Within HSE06 ΔSCF on r2SCAN+rVV10 geometries, an O atom (in C2H7HfO3; bonded to H and Hf) of the adsorbed product of the step O-Hf(OMe)3* + H2O → O-Hf(OH)(OMe)2* + MeOH (earlier: Hf(OMe)4 monomer binds at O-H and loses OMe as MeOH) on hydroxylated m-HfO2(-111) with terminal and bridging OH coverages of 2.3 and 2.3 nm⁻² (adsorbed at a surface density of 0.76 × 10¹⁴ per cm²) (remark: its lab check passed, but had no case like this; the product may have lower forms) is found to have a core-level O 1s binding energy (from the vacuum level of the adsorbate-free surface, calibrated to one measured line) of 537.00 eV and a core-level O 1s binding-energy shift (relative to the substrate's own line) of 1.80 eV.

A surface O atom (bonded to Al, and to P of the adsorbate; level with the adsorbate-free surface's top heavy atom) beside reacted PCl3 (split into Cl2P (on O) and HCl (with H from the slab, with no bond to the surface)) on Al2O3 (amorphous, 7.2 surface OH per nm²) (adsorbed at a surface density of 0.90 × 10¹⁴ per cm²) was studied in r2SCAN ΔSCF on r2SCAN+rVV10 geometries (remark: its lab check passed, but had no case like this; one small patch, and a learned potential made the glass; the surface is metastable, as it has a lower form; other products may be lower), where its core-level O 1s binding energy (from the vacuum level of the adsorbate-free surface, calibrated to one measured line) equals 537.02 eV, its core-level O 1s binding-energy shift (relative to the substrate's own line) equals 0.99 eV, its initial-state part of the O 1s shift (relative to the substrate's own line) equals 0.88 eV and its final-state (screening) part of the O 1s shift (relative to the substrate's own line) equals 0.11 eV.

A surface O atom (bonded to H and Ga; accepting 2 H bonds from O, donating an H bond to O; 0.2 Å below the surface's top heavy atom; one of 6 alike) of hydroxylated β-Ga2O3(010), with 5.8 terminal OH and 5.8 bridging OH per nm² was studied in HSE06 ΔSCF on r2SCAN+rVV10 geometries (remark: its lab check passed, but had no case like this), where its core-level O 1s binding energy (from the vacuum level, calibrated to one measured line) equals 536.29 eV and its core-level O 1s binding-energy shift (relative to the substrate's own line) equals 0.53 eV.

A surface O atom (bonded to Si, and to Hf of the adsorbate; accepting an H bond from O; 0.4 Å above the adsorbate-free surface's top heavy atom) beside reacted HfCp(NMe2)3 (turned into C11H25HfN3 (with H2 from the slab, on O)) on (0001) surface of α-quartz (SiO2) with 9.7 geminal silanol groups per nm² (adsorbed at a surface density of 0.70 × 10¹⁴ per cm²) was studied in HSE06 ΔSCF on r2SCAN+rVV10 geometries (remark: its lab check passed, but had no case like this; other products may be lower), where its core-level O 1s binding energy (from the vacuum level of the adsorbate-free surface, calibrated to one measured line) equals 536.50 eV and its core-level O 1s binding-energy shift (relative to the substrate's own line) equals -1.49 eV.